Calculated properties

| crystal | symmetry | functional | calculated smallest valence-to-conduction band gap at the same k-point [eV] |
|---|---|---|---|
| HgK₄As₂ | R3̄m, rhombohedral | DFT-PBE | 0.884 |